First-principles data

Compound; Case; Method; Remark; log10 uptake-rate ratio, Cu(111) over SiO2, at 150 °C (lower bound); Orders of magnitude by which uptake on Cu(111) is faster than on SiO2 at 150 °C, upper limit
pair of bare Cu(111) and, as its reference, amorphous SiO2 with 4.1 OH/nm²; "initial uptake of HfI4 after the inhibitor acetic acid (100 Pa; a full layer wherever it stays), P_prec = 10 Pa"; transition-state theory on optB88-vdW//r²SCAN+rVV10 (no better than guessing on published processes); "r2SCAN+rVV10 missed its lab check on sticking probabilities; first steps on ideal surfaces, not a film's selectivity; one patch of a glass that a learned potential made; the limits are for a further step that takes 1 s or no time; the reference surface relaxed to a lower form; the slab has a lower form; this approach missed its lab check on selectivity; uptake on Cu(111) is rough; uptake on SiO2 may be too high"; -9.4; -2.7